First-principles data

| crystal | case | functional | remark | result |
|---|---|---|---|---|
| bilayer of MoSiGeN4 (N-Si-N-Mo-N-Ge-N from the bottom) on MoSi2N4 sliding from AbBcBbA BaAcAaB to AbBcBbA CbBaBbC stacking | stacking listed bottom to top, anions in uppercase, layers strained to a common in-plane lattice constant | LDA | not checked against measurements | lattice constant 2.902 Å; change in the electrostatic potential step (vacuum above minus below) -0.8 mV; switchable 2D polarization (half the magnitude of the change in the vertical dipole per area) 0.003 pC/m; sliding barrier (out of AbBcBbA BaAcAaB stacking) 44.13 meV per unit cell; sliding barrier per area (out of AbBcBbA BaAcAaB stacking) 6.050 meV/Å²; sliding barrier (out of AbBcBbA CbBaBbC stacking) 0.19 meV per unit cell |
| 6-layer stack of BN in Ab Bc Ca Ab Ca Bc stacking | sites labeled bottom to top, uppercase for anions and lowercase for cations | LDA | not checked against measurements | lattice constant (fixed at the lone layer's) 2.489 Å; electrostatic potential step (vacuum above minus below) 147.7 mV; out-of-plane 2D polarization (positive upward) 1.308 pC/m |
| WS2 multilayer of 6 layers stacked AbA CaC AbA BcB AbA BcB | sites labeled bottom to top, uppercase for anions and lowercase for cations | LDA | not checked against measurements | lattice constant (fixed at the lone layer's) 3.131 Å; electrostatic potential step (vacuum above minus below) -78.4 mV; out-of-plane 2D polarization (positive upward) -0.694 pC/m |
| a parallel bilayer of boron phosphide sliding from Ab Bc to Ab Ca stacking | sites lettered from the bottom, anions in capitals | r²SCAN+rVV10 | - | lattice constant (fixed at the lone layer's) 3.199 Å |
| ZrSSe on ZrS2 with the S plane at the interface (S-Zr-Se upward), sliding from AbC AcB to AbC BaC stacking | stacking listed bottom to top, anions in uppercase, layers strained to a common in-plane lattice constant | LDA | not checked against measurements | lattice constant 3.631 Å; change in the electrostatic potential step (vacuum above minus below) -101.2 mV; switchable 2D polarization (half the magnitude of the change in the vertical dipole per area) 0.448 pC/m; sliding barrier (out of AbC BaC stacking) 11.09 meV per unit cell; sliding barrier per area (out of AbC BaC stacking) 0.971 meV/Å²; sliding barrier (out of AbC AcB stacking) 9.21 meV per unit cell |
| bilayer of GaSe-type Ga2SSe (S-Ga-Ga-Se from the bottom) on GaSe sliding from AbbA BaaB to AbbA CbbC stacking | stacking listed bottom to top, anions in uppercase, layers strained to a common in-plane lattice constant | rev-vdW-DF2 | not checked against measurements | lattice constant 3.736 Å; change in the electrostatic potential step (vacuum above minus below) 3.2 mV; switchable 2D polarization (half the magnitude of the change in the vertical dipole per area) 0.014 pC/m |
| bilayer of GaSe-type In2SeTe (Te-In-In-Se from the bottom) on GaSe-type In2SeTe (Se-In-In-Te from the bottom) sliding from AbbA BaaB to AbbA CbbC stacking | sites labeled bottom to top, uppercase for anions and lowercase for cations | LDA | not checked against measurements | lattice constant (fixed at the lone layer's) 4.097 Å; sliding barrier (out of AbbA BaaB stacking) 28.71 meV per unit cell; sliding barrier per area (out of AbbA BaaB stacking) 1.976 meV/Å²; sliding barrier (out of AbbA CbbC stacking) 19.79 meV per unit cell; peak interlayer shear stress (out of AbbA BaaB stacking) 375 MPa |
| α-In2Se3-type AlGaSeTe2 monolayer, atomic planes Te/Al/Se/Ga/Te from bottom to top | relaxation started from the polar configuration with the tetrahedral metal site below the octahedral one | r²SCAN+rVV10 | the polar form is unstable; another form is lower than the polar one | lattice constant 4.034 Å |
| SnS2-supported ZrSSe layer (S-Zr-Se bottom to top) under the AbC AbC → AbC BcA sliding transition | stacking listed bottom to top, anions in uppercase, layers strained to a common in-plane lattice constant | optB86b-vdW | not checked against measurements | lattice constant 3.688 Å; change in the electrostatic potential step (vacuum above minus below) 17.7 mV; switchable 2D polarization (half the magnitude of the change in the vertical dipole per area) 0.078 pC/m |
| bilayer of H-MoSTe (Te-Mo-S from the bottom) on H-MoSTe (S-Mo-Te from the bottom) sliding from AbA BaB to AbA CbC stacking | sites labeled bottom to top, uppercase for anions and lowercase for cations | optB86b-vdW | not checked against measurements | lattice constant (fixed at the lone layer's) 3.339 Å |